First-principles data

At the r²SCAN level, the 16 Ga atoms in amorphous In-Ga-Zn oxide (In:Ga:Zn = 4:2:3) (defect-free, quenched sample 3) (remark: not checked against measurements; a learned potential made the glass) shows an initial-state σ(ΔEB) of Ga 1s across atoms of 0.26 eV, an initial-state min(EB) − ⟨EB⟩ for Ga 1s of -0.55 eV and a highest Ga 1s binding energy shift from the atoms' average in the initial-state approximation of 0.44 eV. At the r²SCAN level, the 18 Ga atoms in amorphous In-Ga-Zn-O (In:Ga:Zn = 1:1:2) (undefected host, quenched structure no. 5) (remark: not checked against measurements; a learned potential made the glass) shows an initial-state σ(ΔEB) of Ga 1s across atoms of 0.22 eV, an initial-state min(EB) − ⟨EB⟩ for Ga 1s of -0.39 eV and a highest Ga 1s binding energy shift from the atoms' average in the initial-state approximation of 0.42 eV. At the r²SCAN level, the 12 Ga atoms in amorphous In-Ga-Zn oxide (In:Ga:Zn = 4:1:1) (defect-free, quenched sample 2) (remark: not checked against measurements; a learned potential made the glass) shows an initial-state σ(ΔEB) of Ga 1s across atoms of 0.21 eV, an initial-state min(EB) − ⟨EB⟩ for Ga 1s of -0.30 eV and a highest Ga 1s binding energy shift from the atoms' average in the initial-state approximation of 0.36 eV. According to r²SCAN, the 18 Ga atoms in amorphous indium gallium oxide with an atomic In:Ga ratio of 3:1 (undefected host, quenched structure no. 3) (remark: not checked against measurements; a learned potential made the glass) has an initial-state σ(ΔEB) of Ga 1s across atoms of 0.20 eV, an initial-state min(EB) − ⟨EB⟩ for Ga 1s of -0.39 eV and a highest Ga 1s binding energy shift from the atoms' average in the initial-state approximation of 0.34 eV.